Computed values

| Crystal | Case | Theory | Remark | Result |
|---|---|---|---|---|
| the aqueous cleavage of the Si-H bond of SiHF2-H by F⁻ | 3 further explicit waters, etchant at 1 mol/L, associative path | ωB97M-V/C-PCM//B3LYP-D4 | this method missed its lab check | Gibbs free energy of activation ΔG‡ at 25 °C for the greatest climb from the reactants or any previously reached minimum 96.5 kJ/mol; decadic logarithm of the Eyring–Polanyi rate per bond in s⁻¹ at 25 °C with etchant at 1 mol dm⁻³ -4.1 |
| clean InN(0001)-2×2 with In adatoms | reaction H2O(g) → OH* + H* (dissociative adsorption; OH goes to the In rest atom and H to the In adatom) at an adatom and the nearest rest atom (bare In and bare In), 1.30 nm² cell | HSE06-D3(BJ)//r²SCAN+rVV10 | not checked against measurements | ΔE_ads before reaction (negative if bound) -1.02 eV |